IrVO4 (No. 4); DFT-HSE06; calculated direct gap E_g^dir 1.34 eV
CsSmSe2 (No. 194); DFT-r2SCAN; crystal density 5.40 g/cm^3; decomposition energy (negative if stable) -88 meV per atom
Sr2Pd2Sn (No. 43); DFT-r2SCAN; atomic volume 25.9 Å³ per atom
LiAgCu2I4 (No. 111); r²SCAN+rVV10; atomic volume 28.1 Å³ per atom
PmSmN2 (No. 166); r²SCAN+rVV10; crystal density 8.24 g/cm^3; decomposition energy (negative if stable) -1 meV per atom
Bi2TeBr (R-3m); r²SCAN+rVV10; magnetic moment 0.00 μ_B/atom
Ti2VFe4Al (No. 166); DFT-r2SCAN; ΔE_f -0.25 eV/atom
LuPtAl (No. 189); DFT-PBE; magnetic moment 0.00 μ_B/atom
SbBr4Cl (P-1), gap: HSE06, wavelength: 589, thickness: 500; r²SCAN+D4 with independent particles and HSE06's gap; polarization anisotropy of the absorption onset 0.14 eV; α at λ = 589 nm 5.48 per μm; theoretical maximum solar cell efficiency for a film 500 nm thick 22.5 %; IPA optical dielectric constant 4.73
NaGe2N3 (No. 36); DFT-r2SCAN; calculated band gap 2.63 eV
Mn3Br4Cl4 (No. 12); r²SCAN+rVV10; ΔE_f -1.23 eV/atom
NpB2 (No. 191); DFT-r2SCAN; site magnetic moment (max.) 2.63 μ_B; saturation magnetisation μ_0M_s 0.97 T; abs(P(E_F)) 31 % [lab value: saturation moment per atom = 0.1 μB (AlB2 type, approximate, magnetization)]